Within PET-MAD (a learned potential, unrelaxed), Se substituting for Si in atomic layer 1 (site 3, coordinated by 2 Ti, 1 Ge and 2 Si) in sample 3 of an amorphous Ti0.50(Si,Ge)0.50 contact on Si0.5Ge0.5 is found to have a segregation energy from the bulk of -2.07 eV.